Computed values

Ga₃Al₃P₂Sb₄ in P3m1, #156 was studied in r2SCAN, where its lattice constant a equals 4.184 Å, its lattice constant c equals 20.77 Å, its density equals 4.426 g/cm³ and its mean distance to the nearest neighbour equals 2.517 Å.
Within LDA, Mo2C in P-31m is found to have a density of states within about 0.2 eV of the Fermi level of 0.655 states/eV per atom.
Within r2SCAN, LuBiV2O8 in I-4m2 is found to have a longitudinal speed of sound in a polycrystal of 5.679 km/s, a transverse speed of sound in a polycrystal of 2.775 km/s and an elastic Debye temperature of 388.9 K.
Sc2N in I41/amd was studied in PET-OMat-S (machine-learned potential), where its volume equals 16.1 Å³ per atom.
FeCoSi4 in I422 was studied in HSE06, where its density of states within about 0.4 eV of the Fermi level equals 0.317 states/eV per atom, its shear modulus (Hill average) equals 125.6 GPa, its Young's modulus (Hill average) equals 314.1 GPa, its elastic constant C11 equals 401.4 GPa, its elastic constant C12 equals 131.6 GPa and its elastic constant C13 equals 104.3 GPa.
Within AM05, intermetallic Zr₂Al in Amm2, #38 is found to have a density of states within about 0.4 eV of the Fermi level of 0.834 states/eV per atom.
Within PET-MAD-S 1.6 (machine-learned potential), intermetallic Ca₂AuIn in P4/mmm, #123 is found to have a lowest optical phonon at the zone centre (negative if imaginary) of 65.30 cm⁻¹.
Within HSE06, intermetallic NbMo₃ in Immm, #71 is found to have a volume of 15.9 Å³ per atom.
intermetallic PdRh₂ in Immm, #71 was studied in SCAN+rVV10, where its density of states within about 0.2 eV of the Fermi level equals 1.631 states/eV per atom and its mean Fermi velocity equals 3.357 10⁵ m/s.
intermetallic ZrNi₂Hg₃ in P6/mmm, #191 was studied in N12, where its density of states within about 0.2 eV of the Fermi level equals 0.734 states/eV per atom.
Within AFQMC, SrCaSe4 in C2 is found to have a cohesive energy of 3.819 eV/atom.
Within CHGNet 0.3.0+D3(BJ) (machine-learned potential), chalcopyrite GaAlN₂ (biaxially strained by +2.4% in the (100) plane) is found to have an energy relative to the unstrained cell of 5.667 meV/atom and a mean in-plane stress, positive in tension of 3.365 GPa.
Within r2SCAN, MoB₂ (molybdenum boride) in P6₃/mmc, #194 (lattice parameters set to CrB₂ values) is found to have a density of states within about 0.4 eV of the Fermi level of 0.195 states/eV per atom.
Within HSE06, BaMgSe₂ (barium magnesium selenide) in Cmcm, #63 (lattice parameters set to BaMgS₂ values) is found to have a mean distance to the nearest neighbour of 2.639 Å and a mean distance from the Se site to its 2 nearest neighbours of 2.471 Å.
K2TeO3 in Cc was studied in PBEsol, where its mean distance from the O site to its first shell of neighbours equals 1.893 Å.
Within HSE06, Co₃Si₂ (cobalt silicide) in R3̄m, #166 (remark: doubtful) is found to have a volume of 12.6 Å³ per atom.